Compound & Symmetry & Case & Theory & Remark & Result \\
\hline
Nb₂S₅ & I4/mmm, #139 & at 7.5 GPa & DFT (PBE) & - & average DOS within approximately ±0.2 eV of the Fermi level 0.376 states/eV per atom \\
LiNbS₃ & P4mm, #99 & - & DFT (PBEsol) & without LO-TO splitting & top zone-centre optical mode 515 cm⁻¹ \\